DFT results

We ran PET-OMat-S (machine-learned potential) on hexagonal MnCoGe [P63/mmc] (remark: without LO-TO splitting) and found that its highest-frequency Γ mode without LO–TO splitting is 286 1/cm.